Computed values

crystal	functional	remark	result
single Co adatom at a square-microfacet (A-type) step on the Ru(0001) surface	transition-state theory on PBEsol	the same calculation in r2SCAN+rVV10 missed its lab check on barriers; the prefactor is assumed, and may be tenfold off	exchange rate per path for step descent at 25 °C 2.6 s⁻¹; exchange rate per path for step descent at 100 °C 720 s⁻¹; exchange rate per path for step descent at 250 °C 430000 s⁻¹; exchange rate per path for step descent at 400 °C 1.5e+07 s⁻¹
single Zn adatom at a square-microfacet (A-type) step on the Al(111) surface	transition-state theory on r2SCAN+rVV10	this method missed its lab check on barriers; the prefactor is assumed, and may be tenfold off; only a scale, as the barrier is under 3 kT	exchange rate per path for step descent at 25 °C 9.6e+11 s⁻¹; exchange rate per path for step descent at 100 °C 1e+12 s⁻¹; exchange rate per path for step descent at 250 °C 1.2e+12 s⁻¹; exchange rate per path for step descent at 400 °C 1.2e+12 s⁻¹
lone In adatom on stepped Ag(111) at the B step (triangular microfacet)	transition-state theory on r2SCAN+rVV10	this method missed its lab check on barriers; the prefactor is assumed, and may be tenfold off	exchange rate per path for step descent at 25 °C 3.7e+10 s⁻¹